{"compound": "P at the Cu(111)/TiN(111) coincidence interface with N-terminated TiN", "system": "1 solute per 0.66 nm², 4:3 surface unit cell match, twist angle 30°, TiN strain -2.4% and -2.4%", "method": "DFT (r2SCAN)", "remark": "this method missed its lab check; an idealized interface, with no sites tried inside the TiN", "Rice-Wang strengthening energy per solute atom (positive = strengthening, negative = embrittling), solute remaining on the Cu surface [eV]": -0.79, "change in work of separation per unit area (solute on the Cu fracture surface) [J/m²]": -0.19}
{"compound": "Cu", "space_group": "Fm-3m", "system": "free-standing 0.57 nm diameter [111] nanowire, 14 atoms per repeat", "method": "RPBE on rescaled r²SCAN geometries", "remark": "not checked against measurements", "energy per atom relative to the bulk crystal at 0 K [eV atom⁻¹]": 0.758, "(E − E_bulk)/A at 0 K (A the nominal surface area) [J/m²]": 1.44}
{"compound": "beta-Si₃N₄", "space_group": "P6₃/m", "system": "point defect Feᵢ, charge +1, spin 3/2, about S6 symmetry, nucleus: Si with 4 N at 1.72 to 1.76 Å, 3.47 Å from the atom with the most spin, mean of 6 alike", "method": "hybrid DFT (HSE06)", "N↑ − N↓ in the atom's Voronoi cell [electrons]": 0.001}
{"compound": "gas-phase reaction SiEtCl3 → SiEtCl2 + Cl", "method": "a collision-limit estimate on ωB97M-V//PBE0-D3(BJ)", "remark": "not checked against measurements", "upper-limit estimate of log10(k∞ / s⁻¹) at T = 200 °C": -35.2, "upper-limit estimate of log10(k∞ / s⁻¹) at T = 300 °C": -26.1, "upper-limit estimate of log10(k∞ / s⁻¹) at T = 400 °C": -19.7}
{"compound": "reaction Mo((CH3)3CNH)(NH2)* → Mo((CH3)3CN)(NH2)* + H* on Mo/N-terminated β-Mo2N(001)", "method": "harmonic transition-state theory on optB88-vdW//rev-vdW-DF2", "remark": "the same calculation in rev-vdW-DF2 missed its lab check on barriers; the program warned about an electronic state; the barrier may be too low, as DFT didn't follow the whole path", "log10 of the rate constant of the forward reaction in s⁻¹ at 200 °C": 4.2, "log10 of the rate constant of the forward reaction in s⁻¹ at 300 °C": 5.9, "log10 of the rate constant of the forward reaction in s⁻¹ at 400 °C": 7.0, "base-10 logarithm of the per-site reverse rate constant in s⁻¹ at 300 °C and unit coverages": 0.2}
{"compound": "gaseous CHF2OCH3", "system": "name: difluoromethyl methyl ether", "method": "PBE0-D3(BJ)//ωB97X-D3(BJ)", "ionisation energy (vertical) [eV]": 11.57, "adiabatic IP [eV]": 10.81}
{"compound": "parallel-stacked bilayer BN sliding from the Ab Bc to the Ab Ca configuration", "system": "P⊥ = 4 GPa, sites bottom → top, anions uppercase", "method": "HSE06-D3(BJ) on r²SCAN+rVV10 geometries", "remark": "not checked against measurements", "change in the electrostatic potential step (top vacuum minus bottom vacuum) [mV]": -411.6, "2D switchable OOP polarization (half the absolute change in dipole moment per area) [pC/m]": 1.822}
{"compound": "gaseous carbon dioxide (CO2)", "system": "C atom (bonded to 2 O), isolated molecule", "method": "r²SCAN ΔSCF on r²SCAN+rVV10 geometries", "C 1s XPS binding energy on the vacuum scale with single-line experimental calibration [eV]": 297.63, "C 1s core-level shift with respect to C bound to 4 H atoms in gaseous CH₄ [eV]": 6.79, "initial-state C 1s chemical shift referenced to C bonded to 4 H atoms in the free CH₄ molecule [eV]": 5.68, "final-state relaxation contribution to the C 1s chemical shift from carbon bonded to 4 hydrogen atoms in the free CH₄ molecule [eV]": 1.11}
{"compound": "amorphous mixed oxide of indium, gallium and zinc in the atomic proportions 4:1:1", "system": "Zn atom (bonded to 4 O; 3.03 Å from the defect) at an O vacancy holding one H (charge -1; as H on metal; the missing O was bonded to 3 In and 1 Ga; nearest metals In at 2.2 Å, In at 2.2 Å, Ga at 2.6 Å, In at 2.9 Å and In at 3.0 Å)", "method": "HSE06 on r²SCAN geometries", "remark": "such values missed their lab check; a learned potential made the glass; metals trap two of the electrons, and in HSE06 such forms are almost never as stable as charge +1; includes a lasting rearrangement of the glass", "electric quadrupole interaction constant C_Q(⁶⁷Zn) [MHz]": 20.6}
{"compound": "unsupported GaN(110) film (NaCl structure, Fm-3m, 12 cation layers)", "system": "clean slab", "method": "LDA on r²SCAN+rVV10 geometries", "remark": "not checked against measurements", "energy of the crystal that it was cut from relative to the bulk wurtzite (P63mc) phase [meV per cation]": 872.5}
{"compound": "Ir(111) slab with a p(2×2) array of O adatoms in threefold fcc positions (¼ monolayer)", "system": "surface Ir atom (bonded to 9 Ir, and to F of the adsorbate; 1.2 Å below the adsorbate-free surface's top heavy atom; one of 2 alike) beside intact adsorbed WF6, at a coverage of 0.98/nm²", "method": "r²SCAN+rVV10", "remark": "partly dissociated, with a bond stretched by over 18%; a bond of the surface opens", "d_min(Ir–Ir) [angstrom]": 2.66, "largest bond length d(Ir–Ir) [angstrom]": 2.75, "Ir(surface)-F(adsorbate) bond distance [angstrom]": 2.04}
{"compound": "adsorbed atomic F on Al-terminated RuAl(100)", "method": "rev-vdW-DF2", "remark": "this method missed its lab check on binding energies", "harmonic-oscillator adsorption free energy at 10 Pa, 200 °C [eV]": -4.93, "harmonic-oscillator adsorption free energy at 10 Pa, 300 °C [eV]": -4.73, "harmonic-oscillator adsorption free energy at 10 Pa, 400 °C [eV]": -4.53}